PBE0-D3(BJ)//ωB97X-D3(BJ) run on gas-phase oxidative-addition pathway from RhCl(PF3)2 + HI to RhHClI(PF3)2 (remark: the same calculation in ωB97M-V missed its lab check on transition metals' reaction enthalpies) finished: ΔH_r(T = 298 K) = -100.5 kJ/mol
PBEsol run on wurtzite-structure Ga0.75Sc0.25N with 2.08% of its cation sites occupied by Gd, zero external stress, single Ga35Sc12GdN48 SQS cell, lowest-lying free (unconstrained) switching path found, 48-f.u. cell (remark: not checked against measurements) finished: polarisation switching barrier = 87.7 meV per formula unit
LAK + Boltzmann transport with a constant relaxation time run on filled skutterudite LaOs4P12 (No. 204), r²SCAN geometry (remark: the same calculation in r2SCAN missed its lab check on Hall coefficients for a constant mean free path) finished: weak-field ordinary Hall coefficient at 295 K = 15.6 ×10⁻¹⁰ m³/C
HSE06 (partly with r²SCAN force constants) + T-matrix and Boltzmann transport run on wurtzite aluminum nitride (No. 186), Pt_Al center, q = -3, Pt displaced from the lattice site, without electron-phonon scattering, isotropic average (remark: the same calculation in r2SCAN missed its lab check on dopants that give free carriers; the defect's scattering is probably a little low) finished: κ_ph (T = 300 K, n_def = 1 × 10¹⁷ cm⁻³) = 335 W/m-K, 300 K lattice thermal conductivity at a defect density of 1E18 cm-3 = 307 W/m-K, phonon thermal conductivity at 300 K and a defect density of 1 × 10¹⁹ cm⁻³ = 216 W/m-K, 300 K lattice thermal conductivity at a defect density of 1E20 cm-3 = 78.0 W/m-K
r²SCAN+rVV10 run on rutile cell of 8 TiO2 formula units in which cerium replaces 1 of the titanium atoms, stress-free, space group Cm, the ideal rutile cell's axes a ≤ b (remark: this method missed its lab check; functionals disagree on how polar it is; the cell is polar, so this may be a frozen ferroelectric's response; its symmetry isn't settled; undoped rutile TiO2 comes out much too soft) finished: soft-mode frequency along the a axis = 12 cm⁻¹, wavenumber of the soft transverse optical phonon polarised along b = 12 cm⁻¹, soft-mode wavenumber along c = 63 cm⁻¹, Δε_soft/ε_ion along a = 0.20, relative contribution of the soft mode to the lattice dielectric constant along b = 0.20, soft-mode dielectric strength normalised to the sum over all polar phonons (E ∥ c) = 0.21
transition-state theory on r²SCAN+rVV10 run on HfO2 glass, reaction Hf-O + NH3 → Hf-NH2 + H-O of one molecule with one Hf-O bond, single site chosen for a low-energy TS and product: bond length 1.92 Å, Hf under attack bound to 7 O, departing O bound to 2 Hf with a bond angle of 113° (remark: not checked against measurements; a learned potential made the glass; other bonds change too; the search is unsure in glasses with a metal; the attacked bond doesn't fully break; no tunnelling or back reaction) finished: log₁₀ k_eff (effective rate per bond in s⁻¹, equilibrium with 1 bar gas, 400 °C) = 4.1, log₁₀ k_eff (effective rate per bond in s⁻¹, equilibrium with 1 bar gas, 900 °C) = 4.4
transition-state theory on ωB97M-V//r²SCAN+rVV10 with a CCSD(T) cluster correction run on Ge(110):Cl, reaction H2(g) + Cl* → H* + HCl(g) (exchange with a surface group; the two bonds swap partners) at a surface Ge atom, A = 1.36 nm² per surface cell (remark: not checked against measurements; a higher saddle may lie on the way; includes the strain of a crowded layer) finished: log10 of the reaction rate per free site in s⁻¹ from the gas at 1 Torr and 300 °C = -14.2, log10 of the reaction rate per free site in s⁻¹ from the gas at 1 Torr and 400 °C = -11.5, log10 of the reaction rate per free site in s⁻¹ from the gas at 1 Torr and 500 °C = -9.5
ωB97M-V/C-PCM//B3LYP-D4 run on B-N bond-breaking step in wet etching of SiBN (modeled by the B(OH)2-NHSiH3 cluster) by liquid water, neat H₂O, associative path, 3 added explicit H₂O (remark: this method missed its lab check) finished: Gibbs free energy barrier at 25 °C (largest rise from the reactants or any preceding minimum) = 90.6 kJ/mol, log10 k (Eyring, per bond, k in s⁻¹, 25 °C, pure water) = -3.1
rev-vdW-DF2//r²SCAN+rVV10 run on OH adsorbed on amorphous Al2O3 with 7.2 OH per nm², coverage 0.90 per nm², reacted: OH2 (with H from the surface, on Al) (remark: not checked against measurements; one small patch, and a learned potential made the glass; the surface is metastable, as it has a lower form; other products may be lower) finished: reactive adsorption energy relative to the gas-phase molecule (negative = exothermic) = -1.65 eV
rev-vdW-DF2 run on Ru(0001), with a quarter layer of O in hcp hollows (2×2), band of the symmetric Ru-O stretch of O bonded to three Ru (mixed with the motion of the slab's own bonds; 4 modes per cell), 1.0 nm² cell finished: average interatomic distance in the bonds that stretch = 2.010 Å
RPBE + Boltzmann transport run on tetragonal YAu2 (No. 139) (remark: the same calculation in r2SCAN missed its lab check) finished: electrical resistivity due to phonon scattering at 673 K, current along a = 30.2 μΩ cm, ρ_ph along the c axis at 673 K = 22.6 μΩ cm, phonon-limited electrical resistivity at 673 K, averaged over directions = 27.2 μΩ cm
B2GP-PLYP-D3(BJ)//ωB97X-D3(BJ) run on EI fragmentation AlCl2(NH3) + e⁻ → [NH3]⁺ + AlCl2 + 2e⁻ (gas phase) (remark: not checked against measurements) finished: thermodynamic threshold (T = 0 K) = 11.20 eV
rev-vdW-DF2 run on CH4 adsorbed on Si-terminated Mo5Si3(110) finished: intra-adsorbate C–H bond length = 1.10 Å
RPBE-D3//r²SCAN+rVV10 run on freestanding WSe2 monolayer with adsorbed HCOOH, not dissociated, surface concentration 0.66E14 cm-2 (remark: not checked against measurements) finished: adsorption energy, negative when adsorption is favourable = -0.24 eV
r²SCAN+rVV10 run on P21/c ZrO2 co-doped with 6.25% Gd on the cation sublattice and 3.12% F on the anion sublattice, cell and ions relaxed to zero stress, single Zr30Gd2O62F2 SQS cell (remark: not checked against measurements) finished: tr(ε_∞)/3 = 4.78
G0W0 from r²SCAN + r²SCAN relaxation energies run on ZrO2 (Pca21), interstitial P (remark: a lower state may be missing; the guest may have taken a host atom's site; the host's gap may be too narrow; not converged with the cell's size; not checked against measurements) finished: (+1/-3) defect level above the top of the valence band = 3.85 eV
r²SCAN ΔSCF run on amorphous InGaZnO4 with a low mass density of 5.24 g cm⁻³, Zn atom (neighbours O at 1.81, 1.85 and 1.97 Å; nearest metal Ga at 2.89 Å; 2.44 Å from the defect) at an O vacancy (charge +2; the missing O was bonded to 2 In and 2 Zn; nearest metals In at 2.4 Å, Zn at 2.4 Å, Zn at 2.5 Å, In at 2.7 Å and Ga at 3.4 Å) (remark: not checked against measurements; a learned potential made the glass; without the cell's charged background, about 0.2 eV higher per unit of positive charge) finished: ΔBE(Zn 2p) relative to the Zn mean in the defect-free film = 0.81 eV
PBEsol ΔSCF on r²SCAN geometries run on 4H-SiC (P63mc), F on C's site next to interstitial F, 4H polytype, charge 0, on the C site with 4 Si at 1.89 Å, atom: F with 2 Si at 1.76 to 1.82 Å and 1 F at 2.04 Å, part of the defect (remark: such values missed their lab check, which had only other elements; less sure, as charge may have moved towards the hole) finished: F 1s core-level binding energy shift relative to substitutional F on the C site in charge state +1 = -1.01 eV
LAK on r²SCAN geometries run on amorphous In-Ga-Zn oxide (In:Ga:Zn = 4:1:1), In atom (bonded to 6 O; 3.54 Å from the defect) at an O vacancy holding one H (charge +1; as H on metal; the missing O was bonded to 2 In and 1 Ga; nearest metals In at 2.0 Å, In at 2.2 Å, Ga at 2.9 Å, In at 3.3 Å and In at 3.9 Å) (remark: such values missed their lab check, which had only other elements; a learned potential made the glass; includes a lasting rearrangement of the glass; the sign means little, as η is near 1) finished: C_Q (e²qQ/h) of ¹¹⁵In = 215 MHz
transition-state theory with Eckart tunneling on PBE0-D3(BJ)//ωB97X-D3(BJ) run on gas-phase oxidative addition Ru(C2H5)Cp(CO) + SiH2Cl2 → Ru(SiH2Cl)(C2H5)CpCl(CO) (remark: the same calculation in ωB97M-V missed its lab check on rates; part of the path wasn't followed, so the barrier may be higher; may be far slower at low pressure) finished: log₁₀ of the rate coefficient in cm³ molecule⁻¹ s⁻¹ at 100 °C in the high-pressure limit = -17.4, log₁₀ of the rate coefficient in cm³ molecule⁻¹ s⁻¹ at 200 °C in the high-pressure limit = -17.0, log₁₀ of the rate coefficient in cm³ molecule⁻¹ s⁻¹ at 300 °C in the high-pressure limit = -16.8, log₁₀ of the rate coefficient in cm³ molecule⁻¹ s⁻¹ at 400 °C in the high-pressure limit = -16.5
rev-vdW-DF2//r²SCAN+rVV10 run on amorphous SiO2 with 4.1 Si-CH3 per nm², etch step (*O)3Si(CH3) + HF(g) + HF(g) → (*O)3SiF + CH4(g) + HF(g) (HF replacing CH3, with a second HF as the proton's relay), at the Si that starts bonded to O at 1.61, O at 1.64, O at 1.66 and C at 1.84 Å, whose 1.84 Å bond breaks, 1.45 nm² cell (remark: not checked against measurements; one patch of a glass that a learned potential made; one site of one small amorphous model) finished: energy of co-adsorption of both molecules prior to reaction (exothermic negative) = -0.92 eV
DD-PBE0 on HSE06 geometries run on β-silicon nitride, Zr_Si center, charge -1, spin 1/2, about Cs symmetry, nucleus: Zr with 5 N at 2.02 to 2.70 Å, part of the defect and with the most spin (remark: hardly checked against measurements for such a metal; much of the isotropic part may be the PAW potential's error; the isotropic part is numerically unsure by about 3 MHz; the orbital term is left out, and may be large; the isotropic part lacks core polarization) finished: isotropic component of the ⁹¹Zr hyperfine tensor = 49.1 MHz
r²SCAN+rVV10 run on Cu(100) with a terrace Cl coverage of 3.9 nm⁻², etch step *CuCl + *Cl → CuCl2(g) (the Cu is an adatom, and takes Cl from the terrace), surface area of 1.01 nm² per cell finished: interatomic Cu-Cl distance in the activated complex (bond made by the reaction) = 2.84 Å, Cu–Cl separation at the saddle point (shortest of 4 bonds broken in the reaction) = 2.30 Å, Cu–Cl separation at the saddle point (longest of 4 bonds broken in the reaction) = 3.08 Å, lower bound on the magnitude of the transition-state imaginary frequency = 96 cm⁻¹
r²SCAN run on amorphous In-Zn oxide (In:Zn = 5:1), In atom (bonded to 6 O; 2.54 Å from the defect) (the lower in coupling of 2 such) at interstitial H (charge +1; as a hydroxyl; nearest metals Zn at 2.2 Å, In at 2.5 Å, In at 2.5 Å, Zn at 2.7 Å and In at 2.8 Å) (remark: such values missed their lab check, which had only other elements; a learned potential made the glass; the sign means little, as η is near 1) finished: C_Q (e²qQ/h) of ¹¹⁵In = 115 MHz, EFG asymmetry parameter η = 0.92